Calculated properties

crystal  symmetry  method  result
YNi4In  F-43m  r2SCAN  average volume per atom 14.2 Å³ per atom
BaAuSn  P-6m2  HSE06  average volume per atom 30.6 Å³ per atom
In4Ga2P3As3  Pmm2  r2SCAN  min. optical phonon freq. at Γ (imag. as negative) 44.05 cm⁻¹; κl,avg (300 K) 17.47 W m-1 K-1; orientation-averaged phonon thermal conductivity at room temperature for isotopically pure material 17.59 W m-1 K-1
Cd3PBr2Cl  Pm  PET-OMAD-S (machine-learned potential)  average volume per atom 32.1 Å³ per atom